r2SCAN meta-GGA predicts that MnCo2Pb (Fm-3m) has a formation energy of 0.2 eV per atom.
DFT (PBEsol) gives SrHfN₂ (P4/nmm) a formation energy of -1.5 eV per atom.
PET-OMat-S (machine-learned potential) gives HfZr₄VN₆ (P3m1) (remark: not the ground state) a formation energy of -1.7 eV per atom.
DFT-LDA gives BaRhAsO6 (P312) a formation energy of -1.7 eV per atom.
DFT-LDA predicts that NaRhTe₂ (P-3m1) (remark: doubtful: it includes the strain energy of another functional's geometry) has a formation energy of -0.6 eV per atom.
optB88-vdW gives CuSn₃O₄ (Pmm2) (remark: doubtful: it includes the strain energy of another functional's geometry) a formation energy of -1.3 eV per atom.
r2SCAN meta-GGA predicts that BaPb₃S₄ (Cmmm) has a formation energy of -1.1 eV per atom.
r2SCAN meta-GGA gives Y₃TaO₇ (C222₁) a formation energy of -3.7 eV per atom.
PET-OMAD-S (machine-learned potential) gives Ta₄Pd (Fmmm) a formation energy of -0.1 eV per atom.
MS-PBEl gives AgIr₂CuAl₄ (P4mm) (remark: doubtful: it includes the strain energy of another functional's geometry) a formation energy of -0.6 eV per atom.
DFT (PBEsol) predicts that lutetium niobate (LuNbO₄) (Pban) has a formation energy of -3.2 eV per atom.
PET-OMAD-S (machine-learned potential) predicts that Li₆YLuBi₄ (C2/m) has a formation energy of -0.7 eV per atom.
SG4 predicts that Pb3HgSnTe5 (R3m) has a formation energy of -0.3 eV per atom.
DFT (PBEsol) predicts that Ac₄N₂Se₂O (Cm) has a formation energy of -1.9 eV per atom.
r2SCAN meta-GGA predicts that Ta₂MoWS₈ (P1) (remark: doubtful: it includes the strain energy of another functional's geometry) has a formation energy of -1.1 eV per atom.
MACE-MPA-0 (machine-learned potential) gives ScNi2B2 (C2/c) a formation energy of -0.6 eV per atom.
BEEF-vdW gives VNi₆In (P4/mmm) a formation energy of -0.2 eV per atom.
rVV10 gives Ta₂CoAl₃ (R-3m) a formation energy of -0.4 eV per atom.
r2SCAN meta-GGA predicts that Nb₅Cr (Cmmm) has a formation energy of 0.1 eV per atom.
HSE06 hybrid DFT gives CdZn₂SSe₂ (I-4m2) a formation energy of -0.8 eV per atom.
PET-OMat-S (machine-learned potential) predicts that Nb₂VRh (P4/mmm) has a formation energy of -0.2 eV per atom.
r2SCAN meta-GGA gives Li₂AlInSe₄ (I-4) a formation energy of -1.2 eV per atom.
DFT (PBEsol) gives Cu₃Au₃As₂ (Fmmm) a formation energy of 0.5 eV per atom.
rMS-RPBEl gives ZnPt₂In (Pmm2) a formation energy of -0.4 eV per atom.
r2SCAN+SOC predicts that TaTi₂Mo₅ (I4/mmm) has a formation energy of -0.1 eV per atom.
HSE06 hybrid DFT gives Zr3Nb2WN6 (P3m1) a formation energy of -1.2 eV per atom.
HSE06 hybrid DFT predicts that GeMoCSn (P-4m2) has a formation energy of 0.8 eV per atom.
SCAN predicts that HfZrMoCu (P4mm) has a formation energy of -0.2 eV per atom.
PET-OMAD-S (machine-learned potential) gives Ca₂PdSi (Amm2) a formation energy of -0.6 eV per atom.
AM05 gives AgCuZnGeTe₄ (I-4) (remark: doubtful: it includes the strain energy of another functional's geometry) a formation energy of -0.1 eV per atom.
DFT (PBEsol) predicts that Zr₄V₂C₃ (P31m) has a formation energy of -0.5 eV per atom.
DFT-LDA gives MgAl₂Se₄ (Cccm) (remark: doubtful: it includes the strain energy of another functional's geometry) a formation energy of -0.8 eV per atom.